Calculated properties

| crystal | space group | case | functional | V/N [Å^3/atom] |
|---|---|---|---|---|
| In2 N1 Sb1 | No. 115 | - | PET-OMAD-S (machine-learned potential) | 24 |
| Hg2ZnSSe2 | P3m1 | - | PBEsol | 25 |
| Al1 As2 B1 | No. 115 | (001) biaxial strain, ε = -1% | PBEsol | 18 |
| Mg5 Sr1 | No. 216 | - | PET-OMAD-S (machine-learned potential) | 27 |
| B3 In1 P1 Sb3 | No. 25 | - | r2SCAN | 21 |
| Al1 N2 Sc1 | No. 160 | under an applied pressure of 6 GPa | PET-OMAD-S (machine-learned potential) | 12 |
| Al1 Mo2 W1 | No. 123 | - | MS-PBEl | 15 |
| Bi2 Ir1 | No. 225 | - | OFR2 | 25 |